First-principles data

Compound	Space group	System	Theory	Remark	Result
theta-alumina	-	gallium–vacancy defect pair (Ga_Al–V_O), charge +1, spin 1/2, on the Al site with 4 O at a mean 1.77 Å and the O site with 3 Al at a mean 1.83 Å, about Cs symmetry, nucleus: O with 1 Ga at 1.87 Å and 3 Al at 1.92 to 1.97 Å, 1.87 Å from the atom with the most spin	PBEsol on HSE06 geometries	this charge is never the stable one	a_iso(¹⁷O) -19.2 MHz; A_dip(¹⁷O) (A∥ = A_iso + 2A_dip) -6.51 MHz; electric quadrupole interaction constant eQV_zz/h of O-17 -2.87 MHz; spin density integrated over the atom's Voronoi cell 0.038 electrons
amorphous In-Ga-Zn oxide (In:Ga:Zn = 5:1:3)	-	O atom (bonded to 1 In, 1 Ga and 2 Zn; 3.21 Å from the defect) at an O vacancy holding one H (charge +1; as H on metal; the missing O was bonded to 2 In and 2 Zn; nearest metals Zn at 1.9 Å, Zn at 2.0 Å, In at 2.2 Å, In at 2.4 Å and Ga at 3.3 Å)	HSE06 on r2SCAN geometries	such values missed their lab check; a learned potential made the glass	¹⁷O NMR quadrupolar coupling parameter C_Q -1.93 MHz
Zn2SnO4 (P4122), with 6.25% of Zn replaced by Sb (1.5 × 10^21 cm^-3)	-	periodic array of neutral dopants, site beside 4 O, at the undoped r2SCAN lattice, site symmetry 2, no spin-orbit coupling	LAK on r2SCAN geometries	the same calculation in HSE06 missed its lab check	calculated ΔEg (undoped host, same electron density, jellium background) -0.008 eV; blue shift of the absorption edge of the undoped host at the same electron concentration in jellium 1.353 eV; conductivity effective mass of the undoped host with an equal electron concentration in jellium 0.465 m₀; bare plasma frequency ωp of the dopant-free host with equally many electrons in jellium 2.14 eV
Ge-O acid hydrolysis of GeH3-OH by H3O⁺(aq)	-	3 further explicit waters, etchant at 1 mol/L, associative path	ωB97M-V/C-PCM//B3LYP-D4	this method missed its lab check	ΔG‡ at 25 °C (maximum rise in G from the reactants or any prior minimum) 33.4 kJ/mol; log10(k_Eyring/s⁻¹) per bond at 25 °C with 1 mol/L etchant 6.9
aqueous reaction Si(OH)3-OH + H3PO4 (Si-O bond cleavage)	-	no further explicit waters, etchant at 1 mol/L, associative path	B3LYP-D4/C-PCM	this method missed its lab check	ΔG at 25 °C from the lower to the upper of the two points defining the ωB97M-V barrier 63.3 kJ/mol
the aqueous cleavage of the Al-N bond of AlF2(H2O)-NHAl(OH)2(H2O) (a cluster model of AlN) by H2O2 (keeping its O-O bond)	-	3 further explicit waters, etchant at 1 mol/L, an alternative to the lowest path found, a path on which the metal first binds the new group	r2SCAN-D4/SMD//B3LYP-D4	this method missed its lab check; rough, as a constrained structure stands in for a saddle; the metal has fewer neighbors than in many solids, so may react far more easily than its film; the metal may hold too few waters; ωB97M-V's barriers on metals are below measured ones; forms with a further bridge, which can be much lower, were left out	ΔG‡ at 25 °C (maximum rise in G from the reactants or any prior minimum) 62.2 kJ/mol
decomposition of Mo(C6H6)2* to Mo(C6H6)* + C6H6* on t-MoSi2(112) with Si termination and a precoverage of 4.8 CH3/nm²	-	1.65 nm² cell	rev-vdW-DF2	this method missed its lab check on clean surfaces' barriers; the barrier may be too high, as the path starts above the reactants' lowest state; the layer rearranges into a higher form than its reference, and a lower one may exist; the path may rise further; only an estimate, as no saddle converged	activation energy (Ea) relative to the adsorbed reactant state 0.84 eV; ETS − E(gas-phase reactant) 0.27 eV
zinc blende GaN doped with 16.7% Cr on the cation sites	-	stress-free, one quasi-random Ga40Cr8N48 cell	DFT-PBEsol	not checked against measurements	a-axis lattice constant 4.495 Å
W	Im-3m	step along [01-1] (that of faces tilted towards (111)) on the (211) surface, unreconstructed, one layer high, from the vicinal (855) surface with terraces 11.8 Å wide	RPBE on rescaled PBEsol geometries	the same calculation in r2SCAN+rVV10 missed its lab check; not converged with the slab's thickness or the k-mesh; depends on the convention for the terraces' area, here their perpendicular projection	formation energy per step-edge period 405 meV; step line energy 89.6 meV/Å
substrate-free Hf0.5Zr0.5O2 film 6 cation layers thick, cut parallel to the (110) plane of the tetragonal P42/nmc crystal	-	indexed on a 3.6 × 3.6 × 5.2 Å cell, Hf and Zr in alternate planes, with 1 × (3 O replaced by 2 N) on each face per 26 Å² cell	one-shot HSE06 on r2SCAN+rVV10 orbitals and geometries	not checked against measurements; it may have no barrier to the lower form; only metastable; the k-mesh can miss a band edge	ionisation energy on the lower-vacuum-level side 5.85 eV; E_vac − E_CBM at the surface with the higher vacuum level 4.05 eV; EA (lower-vacuum-level face) 2.41 eV; calculated energy gap (counting any surface states) 3.45 eV
monoclinic HfO2 (P21/c) alloyed with Si and Ti at 6.25% and 6.25% of the metal sites, respectively	-	stress-free, one quasi-random Hf28Si2Ti2O64 cell	r2SCAN+rVV10	a more distorted form of the stress-free monoclinic phase is lower	Z*(Si), mean 4.29 e; Z*(Hf), mean 5.13 e; Z*(Ti), mean 5.22 e; Z*(O), mean -2.54 e
hydrogen-terminated germanium (111) with one Ge-H bond per top-layer atom	-	etch step (*Ge)3Ge• + BCl3(g) → (*Ge)3GeCl + BCl2(g) (the dangling bond taking Cl from BCl3), 1.25 nm² cell	HSE06-D3(BJ)//r2SCAN+rVV10	not checked against measurements; a state is metallic, and so sensitive to the k-mesh; its electronic state is in doubt	ΔE_ads prior to reaction (< 0 when bound) -0.61 eV
substitutional N on the O site near the interface of Al2O3 on Al0.25Ga0.75N(0001)	-	2.9 Å into the amorphous Al2O3 from interface 2, the N face, (000-1), of Al0.25Ga0.75N against Al2O3, at a site bonded to 3 Al	DFT-r2SCAN	one site in one model; the same calculation in HSE06 missed its lab check	(0/-1) charge transition level above the VBM of Al0.25Ga0.75N 1.35 eV
a free-standing (-111) film of 6 cation layers cut from monoclinic (P21/c) HfO2	-	with 2 H2O taken up on each face per 44 Å² cell	r2SCAN+rVV10	not checked against measurements; sensitive to the arrangement of H; the k-mesh can miss a band edge	EA (bulk band edge, mean of both faces) 1.95 eV
α-cristobalite SiO2(101) surface with 4.9 single silanol groups/nm²	-	reaction O-AlMeCl* + H2O → O-AlMe(OH)* + HCl (co-reactant's ligand exchange; following O-H* + AlMe2Cl → O-AlMeCl* + CH4; the grafted Al is bonded to one O and one OH of the surface), 1.63 nm² cell	HSE06-D3(BJ)//r2SCAN+rVV10	not checked against measurements	overall reaction energy ΔE (isolated reactants → isolated products) 0.22 eV; E(adsorbed products before desorption) − E(separated reactants) -0.07 eV; desorption energy E_des of the gaseous product 0.29 eV
aqueous cleavage of the Si-C bond of Si(OH)2-CH2 in the ring Si(OH)2CH2(SiH2CH2) (a cluster model of SiC or SiCO) by F⁻	-	3 further explicit waters, etchant at 1 mol/L, associative path	ωB97M-V/SMD//B3LYP-D4	this method missed its lab check	Gibbs free energy of association of the separated reactants into the reactant complex at 25 °C 18.8 kJ/mol; ΔG‡(TS1) vs. separated reactants (Si–F formation, 25 °C) 49.0 kJ/mol; Gibbs free energy change for forming the intermediate adduct from the separated reactants at 25 °C 40.8 kJ/mol; ΔG‡(TS2) with respect to the separated reactants for Si–C scission with H transfer at 25 °C 67.9 kJ/mol; Gibbs free energy change from the separated reactants to the product complex at 25 °C -131.8 kJ/mol
ruthenium aluminide (RuAl)	Pm-3m, No. 221	bromine interstitial (Br_i), under 1 bar of Br2, if no compound forms	DFT-r2SCAN	not checked against measurements; the small cell strains the interstitial, raising its energy	log10 of the bromine solubility (atoms per host atom) at 100 °C -99.2; log10 of the bromine solubility (atoms per host atom) at 400 °C -57.3; log10 of the bromine solubility (atoms per host atom) at 800 °C -37.8
Ta ad-cluster of 6 atoms on Rh(111)	-	lowest heaped or upright form	DFT-PBEsol	-	min. d(Ta–Ta), intracluster 2.59 Å; min. distance to a surface rhodium atom 2.38 Å; Q_Bader of the cluster 3.41 e; total Hirshfeld spin moment of the cluster 0.0 μB; E_adh (vs. isolated cluster at its as-adsorbed geometry, positive if bound) 25.08 eV
bimolecular oxidative-addition reaction between Mo(CO)5(g) and H2S(g) producing MoH(SH)(CO)5(g)	-	-	ωB97X-D3(BJ)	-	Hirshfeld partial charge on the Mo atom of the first reactant 0.27 e; length of the reacting S–H bond in the second reactant 1.34 Å; Mayer bond index for the S-H bond that reacts in the second reactant 0.99; Hirshfeld atomic charge q(S) in the second reactant -0.13 e
amorphous Si3N4 slab terminated by NH2 (4.3 nm⁻²) and NH (4.3 nm⁻²)	-	intact adsorbed SiMe2(NMe2)2, coverage 0.86 per nm²	r2SCAN on r2SCAN+rVV10 geometries	one small patch, and a learned potential made the glass; the surface is metastable, as it has a lower form	change in the vacuum energy level from the adsorbate-free to the adsorbate-covered surface -0.14 eV
amorphous In-Ga-Zn oxide (In:Ga:Zn = 3:1:2)	-	Ga atom (bonded to 5 O; 3.53 Å from the defect) at interstitial H (charge -1; as a hydroxyl; nearest metals Ga at 2.3 Å, Zn at 2.5 Å, In at 2.6 Å, In at 2.8 Å and Zn at 2.8 Å)	DFT-r2SCAN	not checked against measurements; a learned potential made the glass; it may ionize in a larger cell; metals trap two of the electrons, and in HSE06 such forms are almost never as stable as charge +1; without the cell's charged background, about 0.2 eV higher per unit of positive charge; with the core hole its sign may differ	initial-state Ga 1s binding energy relative to the average for gallium in the defect-free film 0.14 eV; initial-state Ga 1s core-level binding energy shift relative to the same atom in the defect-free structure 0.06 eV
hydrogen-terminated silicon (110) with one Si-H bond per top-layer atom	-	etch step (*Si)(*SiH)2SiH → the surface without it + SiH2(g) (SiH2 leaving, with its neighbour's H), 1.25 nm² cell	rev-vdW-DF2//r2SCAN+rVV10	r2SCAN+rVV10 missed its lab check on barriers; a spin crossing wasn't calculated; for the first to leave a perfect terrace; the products lie above the transition state; the saddle covers only part of the step	ΔE_overall (maximum of later-state minus earlier-state energy, incl. desorption) 5.21 eV
BAs	F-43m	in compression along [100], other stresses relaxed	RPBE	-	compressive Cauchy stress at a compressive strain of 12% 24.2 GPa; compressive Cauchy stress at a compressive strain of 14% 26.3 GPa; compressive Cauchy stress at a compressive strain of 16% 27.9 GPa; compressive Cauchy stress at a compressive strain of 18% 29.0 GPa; compressive Cauchy stress at a compressive strain of 20% 29.6 GPa; compressive Cauchy stress at a compressive strain of 22% 30.0 GPa
ZrO2:Y,Cl (Pbcn, Y cation fraction 6.25%, Cl anion fraction 3.12%)	-	stress-free, one quasi-random Zr30Y2O62Cl2 cell	r2SCAN+rVV10	-	average Bader charge of Y 2.24 e; average Bader charge of Zr 2.69 e; average Bader charge of O -1.35 e; average Bader charge of Cl -0.71 e
AlN (0001) face with adsorbed fluorine (F/top-layer Al atomic ratio = 0.75)	-	surface F atom (bonded to Al; 0.1 Å below the adsorbate-free surface's top heavy atom; one of 7 alike) beside intact adsorbed SiH2Cl2, coverage 1.00 per nm²	HSE06 ΔSCF on r2SCAN+rVV10 geometries	its lab check passed, but had no case like this; the slab has an unscreened polarization field; the slab's own field lowers the top's lines by roughly 0.55 eV against the substrate's; at best metastable, as a reacted form is lower; a bond of the surface opens	BE(F 1s) relative to E_vac of the surface prior to adsorption (single-line experimental calibration) 690.00 eV
SnF4(001) slab	-	reaction Sn(C2H5)* + 3 F* → Sn vacancy + SnF3(C2H5)(g) at a top Sn atom (originally bonded to 6 F), 1.65 nm² cell	r2SCAN+rVV10	not checked against measurements	etch product desorption energy 4.84 eV
HfO2 on InGaZn4O7 (both amorphous)	-	Zn atom (bonded to 4 O at 1.88 to 2.02 Å; 5.0 Å from the defect's centre; 6.9 Å into the amorphous InGaZn4O7 from the other interface) at N on O's site with added H (charge +6; 4.0 Å into the amorphous InGaZn4O7 from the interface) in a stack	HSE06 ΔSCF	atoms' shifts narrowly missed their lab check; one small model of the interface; includes a wider rearrangement of the stack; an unsure alignment; atoms move off their sites	Zn 2p core-electron binding energy shift (ΔCEBE), zeroed at the interior average of the amorphous InGaZn4O7 film without the defect 0.03 eV
transition state of the gas-phase ligand exchange Cu(dmap)2 + SiH2I2 → Cu(dmap)I + SiH2IOCH(CH2N(CH3)2)(CH3)	-	doublet path; dmap: 1-dimethylamino-2-propoxide	ωB97X-D3(BJ)	-	absolute value of the imaginary frequency 75 cm^-1; Hirshfeld group charge Q of the atoms originating from the first reactant 0.33 e; net spin population on the first reactant fragment 0.97
O vacancy near the SiO2/Si0.75Ge0.25(110) interface, Si0.75Ge0.25 coherently strained to Si	-	0.3 Å into the amorphous SiO2 from interface 1	TASK	one site in one model; one charge is only metastable; includes a wider rearrangement of the stack; the same calculation in HSE06 missed its lab check	(0/-1) charge transition level above the VBM of Si0.75Ge0.25 2.71 eV; (0/-2) charge transition level above the VBM of Si0.75Ge0.25 1.78 eV; (-1/-2) charge transition level above the VBM of Si0.75Ge0.25 0.84 eV
surface-hydroxylated anatase TiO2(001) (4.7 OH_t/nm²)	-	surface Ti atom (bonded to 5 O, and to N of the adsorbate; 1.5 Å below the adsorbate-free surface's top heavy atom) beside intact adsorbed SiMe2(NMe2)2, coverage 0.78 per nm²	r2SCAN on r2SCAN+rVV10 geometries	the real surface's full reconstruction is left out; at best metastable, as a reacted form is lower; less sure, as electrons probably drifted into a level that the hole pulls down	Bader charge of Ti with the core hole (hole charge included) 2.07 e
polar orthorhombic (Pca21) Hf0.5Zr0.5O2 with Gd on 12.5% of the cation sites and F on 6.25% of the anion sites	-	stress-free, one quasi-random Hf14Zr14Gd4O60F4 cell, uniform polarization reversal through the tetragonal structure	r2SCAN+rVV10	the tetragonal structure is distorted	average anion displacement relative to the cations 0.556 Å; effective charge of an anion over its travel -1.82 e
amorphous-phase HfSiO4	-	reaction Si-O + NH3 → Si-NH2 + H-O of one molecule with one Si-O bond, at one 1.59 Å bond picked for a low product, with the attacked Si bonded to 4 O, and the leaving O to 1 Si and 1 Hf at an angle of 103° to the bond, before the molecule comes	r2SCAN+rVV10	a learned potential made the glass	Bader effective charge of the Si being attacked 3.23 e; Bader charge q(O) of the leaving atom -1.45 e